Task: estimate the DFT-LDA result for tetragonal PbCaZr$_2$O$_6$ (space group I-42m, No. 121).
Answer: cell volume per atom 13.1 Å³ per atom

Q: What does GGA-PBEsol give for trigonal GaAl$_5$Sb$_6$ (space group P3m1, No. 156)?
A: The E$_{form}$ is -0.11 eV atom⁻¹.

Q: What does GGA-PBE give for trigonal Mg$_3$SSe$_2$ (space group P3m1, No. 156) (uniaxially strained by -1.5% along [11-20], zero transverse strain)?
A: The lowest q = 0 optical phonon frequency ν$_{opt}$ (minus sign if imaginary) is 47.71 cm⁻¹ and the average electronic part of the relative permittivity is 4.451.

Q: What does r2SCAN meta-GGA give for hexagonal VMoN$_2$ (space group P-6m2, No. 187) (-0.5% isotropic strain within the (0001) plane)?
A: The electronic density of states near the Fermi level (within about 0.2 eV) is 0.522 states/eV per atom, the strain energy per atom is 1.083 meV atom⁻¹ and the mean in-plane stress σ$_∥$ (positive = tensile) is -3.491 GPa.

Q: What does MACE-MPA-0 (machine-learned potential) give for tetragonal NiRu (space group P4/mmm, No. 123)?
A: The G$_{VRH}$ is 112.0 GPa, the Young's modulus (Voigt–Reuss–Hill average) is 292.9 GPa, the elastic stiffness c11 is 379.5 GPa, the elastic stiffness c12 is 189.4 GPa, the elastic stiffness c13 is 203.5 GPa and the elastic stiffness c33 is 333.3 GPa.

Task: estimate the r2SCAN meta-GGA result for rhombohedral Mn$_2$TiSnO$_6$ (space group R3, No. 146).
Answer: largest local spin magnetic moment μ$_{spin}$ 4.474 Bohr magnetons

Task: estimate the r2SCAN meta-GGA result for hexagonal TaVN$_2$ (space group P-6m2, No. 187) (-2% isotropic strain within the (0001) plane).
Answer: theoretical E$_g$ 0.00 eV

Task: estimate the HSE06@PBE result for a two-dimensional crystal of AlIn$_4$GaS$_6$ (constrained to the AlIn$_4$GaSe$_6$ lattice).
Answer: theoretical E$_g$ (direct) 1.912 eV